DFT results

- trigonal Cd5HgSeTe5 (space group P3m1), Hg-site Zn, 1 in 4: MACE-MPA-0+D3(BJ) (machine-learned potential) energy of substitution -0.55 eV
- benitoite-type BaSi4O9, Si-site W (4-fold site), 1 in 8: DFT (r2SCAN) energy of substitution 5.25 eV
- orthorhombic cadmium orthostannate (Cd2SnO4) (space group Pbam), Cd-site Zr, 1 in 8: DFT (PBEsol) energy of substitution -4.17 eV
- stannite Cu2CdSnTe4, Cu-site Na, 1 in 8: DFT (r2SCAN) energy of substitution -1.08 eV